First-principles data

formula  symmetry  system  functional  result
KTeOF3  P21  Bi substituting for Te, 1 in 4  TASK  computed largest energy gap near the Fermi level 3.397 eV; computed gap between the highest occupied and lowest unoccupied levels 2.206 eV
Mn4FeNi15  P4/mmm  -  HSE06  N(E) within ~0.4 eV of EF 0.272 states/eV per atom; spin polarization near the Fermi level -16.29 %; largest atomic spin magnetic moment 3.939 Bohr magnetons
VMo3  Fm-3m  -  PBEsol  N(E) within ~0.2 eV of EF 0.527 states/eV per atom; avg. Fermi velocity vF 6.333 10⁵ m/s; Hill shear modulus 113.4 GPa; Hill Young's modulus EH 297.5 GPa; C11 471.2 GPa; C12 159.2 GPa
ZrNbMoIr  F-43m  Sn incorporated on the Nb sublattice, Sn doping level: 25%  WC  N(E) within ~0.4 eV of EF 0.454 states/eV per atom
Ti4C2SbP  P-6m2  -  r2SCAN  atomic volume 13.7 Å^3/atom
In2CrAlO6  R3  -  PBEsol  Hill shear modulus 92.17 GPa; Hill Young's modulus EH 237.2 GPa; C11 354.1 GPa; C12 160.1 GPa
K4CdBr6  R-3c  neutral Cu interstitial, 44-atom cell, from the pure elements  r2SCAN  ΔEf 2.97 eV
Co3Ag(11-20) slab  P-6m2  film thickness 5.2 Å  r2SCAN  N(E) within ~0.2 eV of EF 0.775 states/eV per atom; largest atomic spin magnetic moment 2.081 Bohr magnetons
LaNiGe2(001) slab  Cmcm  film thickness 8.4 Å  SG4  vacuum work function 3.74 eV
Sc5SiS4(110) slab  I4/m  film thickness 5.8 Å  PBEsol  computed band-gap energy 0.00 eV
ZrTaC2  C2/m  neutral Zr-site vacancy, 32-atom cell, chemical potentials of the pure elements  PBEsol  ΔEf 6.63 eV
SrCu2AsSb  P4/nmm  -  PBEsol  E_form -0.50 eV atom⁻¹
YTi2Pd9  P4/mmm  Pt incorporated on the Pd sublattice (site 4 of 4), 1 of 18 replaced  PBEsol  ΔE_sub -0.30 eV
Nb2W3Si3C8  P3m1  In incorporated on the Nb sublattice (site 1 of 2), In doping level: 25%  r2SCAN+SOC  N(E) within ~0.4 eV of EF 0.397 states/eV per atom
La2PbO5  Pbam  -  HSE06  atomic volume 14.0 Å^3/atom
PtGe2  P-1  neutral Pt-on-Ge antisite (site 1 of 2), 36-atom cell, Ge-rich  MACE-MPA-0 (machine-learned potential)  ΔEf 2.19 eV